First-principles data

orthorhombic NbMo (space group Cmmm) (+0.75% [010]/[100] shear strain) was studied in DFT-LDA, where its density of states within about 0.2 eV of the Fermi level equals 0.589 states/eV per atom, its mean Fermi velocity equals 8.158 10⁵ m/s, its energy relative to the unstrained cell equals 0.171 meV/atom and its shear stress equals 0.454 GPa.